Simulation summary

Task: estimate the PBEsol result for ZB AlN containing 12.5% calcium and 12.5% hafnium (cation basis) (relaxed lattice parameters and positions (zero stress), one Al36Ca6Hf6N48 SQS, no configurational averaging) (remark: the same calculation in HSE06 missed its lab check).
Answer: calculated energy band gap (counting any defect levels) 1.8 eV

Q: What does PBEsol ΔSCF on r²SCAN+rVV10 geometries give for a surface Mg atom (bonded to 5 O; level with the surface's top heavy atom; one of 16 alike) of bare MgO(100) surface (remark: its calibration, in a metal, may not carry over)?
A: The vacuum-referenced Mg 2p3/2 core-level binding energy calibrated against one experimental peak is 53.75 eV.

Task: estimate the HSE06 result for missing O atom with 2 H atoms added, near the boundary of amorphous Al2O3 on amorphous InGa3Zn2O8 (2.6 Å into the a-InGa3Zn2O8 from interface 1) (remark: one site in one model; includes a wider rearrangement of the stack; not checked against measurements).
Answer: E_bind (>0 if bound) with respect to 2 separate H_i at 5.5 Å inside a-InGa3Zn2O8, E_F at the a-InGa3Zn2O8 conduction-band minimum -0.04 eV

Q: What does scalar-relativistic CCSD(T) give for a neutral Sc atom interacting with a neutral Kr atom in vacuum (ΔE = E_pair − ΣE_atom, lowest electronic state identified) (remark: not checked against measurements)?
A: The pair potential V(r) at r = 2.6 Å is 0.621 eV, the pair potential V(r) at r = 2.8 Å is 0.390 eV, the pair potential V(r) at r = 3 Å is 0.256 eV, the pair potential V(r) at r = 3.25 Å is 0.150 eV and the pair potential V(r) at r = 3.5 Å is 0.082 eV.

Task: estimate the PBE0-D3(BJ)/SMD//B3LYP-D4 result for the aqueous oxidation of the Si-Si bond of SiH2(OH)-SiH2OH (a cluster model of silicon) by peracetic acid (3 further explicit waters, etchant at 1 mol/L, multistep oxidation) (remark: this method missed its lab check).
Answer: reactant-complex free energy at 25 °C, referenced to the free reactants 13.9 kJ/mol, Gibbs free energy of the first transition state (Si-O bond formation and 2 H transfers) relative to the separated reactants at 25 °C 56.3 kJ/mol, relative Gibbs energy of the intermediate adduct (25 °C, separated reactants taken as zero) 54.5 kJ/mol, G(TS2) − G(separated reactants) at 25 °C (TS2: Si–O formation, Si–Si and O–O cleavage) 60.7 kJ/mol and Gibbs energy ΔG of the post-reactive complex relative to the reactants at infinite separation (25 °C) -542.9 kJ/mol

Q: What does r2SCAN give for Ag on Ge's site in diamond-cubic Ge in Fd-3m (net spin 0 μB at charge +1 and 1 μB at charge 0) (remark: the spin is unsure; depends on the cell's size; this method missed its lab check)?
A: The charge-state transition level (+/0) referenced to the VBM is 0.04 eV and the donor ionization energy (+/0) is 0.40 eV.
Measurements on Ge (Fd-3m) find a defect level above the valence band of 0.035 eV (for Ag, donor, +/0, DLTS) and a defect level above the valence band of 0.035 eV (for Ag, donor, substitutional, DLTS).

Q: What does DD-r²SCAN give for a Ga-on-N antisite defect in wurtzite gallium mononitride (μ_tot(q = +3) = 1 μB, μ_tot(q = +2) = 2 μB, q = +2 in a metastable atomic configuration) (remark: one charge is never the lowest (negative U); such values missed their lab check)?
A: The vertical emission energy for radiative capture of an electron by the defect in charge state +3 is 1.03 eV, the vertical defect-to-conduction-band transition energy, initial charge +2 is 3.37 eV, the vertical PL energy, valence band hole captured by the defect at q = +2 is 0.32 eV and the vertical hole photoionization energy of the defect in charge state +3 is 2.66 eV.

Q: What does TASK on r²SCAN geometries give for Zr-substituted beta-Ga2O3 (C2/m, Ga-site fraction 2.5%, dopant concentration 9.5×10²⁰ cm⁻³) (uncharged dopants in a regular array, each next to 6 oxygen atoms, r2SCAN lattice as before doping, SOC ignored) (remark: not checked against measurements)?
A: The mean energy E_d − E_v of the Zr-derived d level within the conduction band is 5.84 eV, the energy above the valence band edge of the bottom of the conduction-band Zr d level is 5.61 eV, the upper edge of the Zr d level in the conduction band relative to the VBM is 6.04 eV, the electron filling of the zirconium d level resonant with the conduction band is 0.0 % and the Zr weight (Zr d level in CB) is 69 %.